First-principles data

Q: What does PBE give for TaW (space group Cmmm)?
A: The density of states within about 0.2 eV of the Fermi level is 0.678 states/eV per atom and the mean Fermi velocity is 6.951 10⁵ m/s.

Q: What does PBEsol give for Pb4TeSSe2 (space group I4/mmm)?
A: The lattice constant a is 6.158 Å, the lattice constant c is 12.25 Å, the density is 8.199 g/cm³, the mean distance to the nearest neighbour is 2.998 Å and the shortest distance between two atoms is 2.885 Å.

Q: What does PET-MAD-S 1.6 (machine-learned potential) give for a B dopant on a Si site (site 1 of 3) in ordered Sn₀.₁Ge₀.₆Si₀.₃ (space group Cm) (on 1 of 9 sublattice sites)?
A: The substitution energy is 0.6 eV.

Q: What does r²SCAN give for a neutral W vacancy (site 3 of 3) in HfWN2 (space group P3) (36-atom cell, from the pure elements) (remark: doubtful: it includes the strain energy of another functional's geometry)?
A: The formation energy is 1.6 eV.

Q: What does PBE give for rock-salt ZrC (space group Fm-3m)?
A: The density of states within about 0.4 eV of the Fermi level is 0.159 states/eV per atom.

Q: What does PBE give for the (100) surface of NaBiS2 (space group Fdd2) (9.9 Å film)?
A: The ionization potential is 4.7 eV.

Q: What does PBE+D3(BJ) give for ordered W₀.₅Mo₀.₅Se₂ (space group C2/m)?
A: The mean spacing of the layers is 6.377 Å.

Q: What does SevenNet-0 (machine-learned potential) give for a neutral As vacancy in BaAgAs (space group P6₃/mmc) (pure-element reservoirs, 24-atom supercell)?
A: The formation energy is 2.0 eV.

Task: estimate the r²SCAN result for a Ga dopant on a Ge site in Ge₃N₄ (space group I4̄3d) (on 1 of 12 sublattice sites) (remark: doubtful: it includes the strain energy of another functional's geometry).
Answer: substitution energy 0.6 eV

Q: What does rev-vdW-DF2 give for SnSi₂Ge₃ (space group Pmn2₁) (remark: doubtful: the gap is so narrow that the bands may be inverted)?
A: The electron effective mass is 0.02 m_e.

Q: What does HSE06 give for a freestanding sheet of Hf₄TiSnS₁₂ (space group P1̄) (2-layer stack)?
A: The calculated smallest direct gap is 1.371 eV.

Task: estimate the GLLB-SC result for CdZn5S4TeSe (space group Cm).
Answer: calculated band gap 1.9 eV

Q: What does PBE give for the (11-20) surface of CdGeN2 (space group R3m) (6.7 Å film)?
A: The mean distance to the nearest neighbour is 1.914 Å, the distance between the film's outermost nuclei is 5.853 Å and the shortest distance between two atoms is 1.766 Å.

Q: What does rev-vdW-DF2 give for SnGeSb₄S₃Te₅ (space group Pm)?
A: The formation energy is -0.2 eV/atom.

Task: estimate the LDA result for a (110) thin film of NaTl (thickness ≈ 8 Å).
Answer: work function 3.3 eV

Task: estimate the PBEsol result for Se substituting for N (site 1 of 3) in Ti6CN5 (space group P-1) (1 in 10).
Answer: substitution energy 4.8 eV